Computed values

Formula, Symmetry, System, Functional, Remark, Energy of substitution [eV]
tetragonal Mn3 Pd4 Zn1, I4/mmm, "In_Zn center, site fraction 1/4", PBEsol, -, 0.14
YZrBi, I4/mmm, "Pb substituting for Bi, 1 in 10", LDA, doubtful: it includes the strain energy of another functional's geometry, 0.45